DFT results

We ran DFT (r2SCAN) on Mg$_3$Cu$_8$Ag intermetallic (space group P3m1, no. 156) and found that its electric field gradient (EFG) V$_{zz}$ at silver nuclei is -1.41 ×10²¹ V/m² and its asymmetry parameter of the electric field gradient at Ag is 0.00.
We ran DFT (r2SCAN) on ScWMn intermetallic (space group Imma, no. 74) and found that its electric field gradient (EFG) V$_{zz}$ at scandium nuclei is 1.16 ×10²¹ V/m², its asymmetry parameter of the electric field gradient at Sc is 0.78, its magnitude of e²qQ/h at the Sc site is 6.17 MHz, its highest ν$_{NQR}$(Sc) is 1.24 MHz, its electric field gradient (EFG) V$_{zz}$ at tungsten nuclei is 15.2 ×10²¹ V/m² and its asymmetry parameter of the electric field gradient at W is 0.84.
When GdV$_6$Sn$_6$ intermetallic (space group P6/mmm, no. 191) is calculated with DFT (r2SCAN), the electric field gradient (EFG) V$_{zz}$ at gadolinium nuclei is 2.57 ×10²¹ V/m², the asymmetry parameter of the electric field gradient at Gd is 0.12, the magnitude of e²qQ/h at the Gd site is 79.0 MHz, the highest ν$_{NQR}$(Gd) is 39.6 MHz, the electric field gradient (EFG) V$_{zz}$ at vanadium nuclei is -3.86 ×10²¹ V/m² and the asymmetry parameter of the electric field gradient at V is 0.69.
We ran r2SCAN+U on monoclinic MnGeO$_3$ and found that its electric field gradient (EFG) V$_{zz}$ at germanium nuclei is -10.1 ×10²¹ V/m², its asymmetry parameter of the electric field gradient at Ge is 0.40, its magnitude of e²qQ/h at the Ge site is 47.7 MHz and its highest ν$_{NQR}$(Ge) is 7.85 MHz.
We ran DFT (r2SCAN) on RbZn4AsP2 (space group P4/mmm) and found that its electric field gradient (EFG) V$_{zz}$ at rubidium nuclei is -1.02 ×10²¹ V/m², its asymmetry parameter of the electric field gradient at Rb is 0.00, its magnitude of e²qQ/h at the Rb site is 3.29 MHz, its highest ν$_{NQR}$(Rb) is 1.64 MHz, its electric field gradient (EFG) V$_{zz}$ at zinc nuclei is -5.67 ×10²¹ V/m² and its asymmetry parameter of the electric field gradient at Zn is 0.60.
We ran DFT (r2SCAN) on Ti$_6$NbZn$_5$ intermetallic (space group Cmmm, no. 65) and found that its electric field gradient (EFG) V$_{zz}$ at niobium nuclei is 0.84 ×10²¹ V/m², its asymmetry parameter of the electric field gradient at Nb is 0.99, its magnitude of e²qQ/h at the Nb site is 6.53 MHz and its highest ν$_{NQR}$(Nb) is 0.998 MHz.
We ran DFT (r2SCAN) on Ba$_2$Mg$_3$ intermetallic (space group Fdd2, no. 43) and found that its electric field gradient (EFG) V$_{zz}$ at barium nuclei is 5.19 ×10²¹ V/m², its asymmetry parameter of the electric field gradient at Ba is 0.44, its magnitude of e²qQ/h at the Ba site is 29.6 MHz and its highest ν$_{NQR}$(Ba) is 15.3 MHz.
We ran DFT (r2SCAN) on Ti2FeGa (space group P4/mmm) and found that its electric field gradient (EFG) V$_{zz}$ at titanium nuclei is -0.03 ×10²¹ V/m², its electric field gradient (EFG) V$_{zz}$ at iron nuclei is 0.93 ×10²¹ V/m², its asymmetry parameter of the electric field gradient at Fe is 0.00, its electric field gradient (EFG) V$_{zz}$ at gallium nuclei is -3.31 ×10²¹ V/m², its asymmetry parameter of the electric field gradient at Ga is 0.00 and its magnitude of e²qQ/h at the Ga site is 13.7 MHz.
We ran DFT (r2SCAN) on NiSbTe (space group Pmn21) and found that its electric field gradient (EFG) V$_{zz}$ at nickel nuclei is 2.06 ×10²¹ V/m², its asymmetry parameter of the electric field gradient at Ni is 0.06, its magnitude of e²qQ/h at the Ni site is 8.06 MHz, its highest ν$_{NQR}$(Ni) is 4.03 MHz, its electric field gradient (EFG) V$_{zz}$ at antimony nuclei is 24.6 ×10²¹ V/m² and its asymmetry parameter of the electric field gradient at Sb is 0.03.
When yttrium nickel telluride (Y$_2$Ni$_2$Te) (space group P-6m2, no. 187) is calculated with DFT (r2SCAN), the electric field gradient (EFG) V$_{zz}$ at yttrium nuclei is -5.35 ×10²¹ V/m², the asymmetry parameter of the electric field gradient at Y is 0.00, the electric field gradient (EFG) V$_{zz}$ at tellurium nuclei is 8.48 ×10²¹ V/m² and the asymmetry parameter of the electric field gradient at Te is 0.00.
When BaZn$_2$AlSn intermetallic (space group I4mm, no. 107) is calculated with DFT (r2SCAN), the electric field gradient (EFG) V$_{zz}$ at tin nuclei is 2.60 ×10²¹ V/m² and the asymmetry parameter of the electric field gradient at Sn is 0.00.
When lanthanum tantalum oxide (LaTa$_4$O$_{12}$) (space group Im-3m, no. 229) is calculated with DFT (r2SCAN), the electric field gradient (EFG) V$_{zz}$ at lanthanum nuclei is 0.00 ×10²¹ V/m², the electric field gradient (EFG) V$_{zz}$ at tantalum nuclei is -17.2 ×10²¹ V/m², the asymmetry parameter of the electric field gradient at Ta is 0.00, the magnitude of e²qQ/h at the Ta site is 1315 MHz, the highest ν$_{NQR}$(Ta) is 282 MHz and the electric field gradient (EFG) V$_{zz}$ at oxygen nuclei is -0.88 ×10²¹ V/m².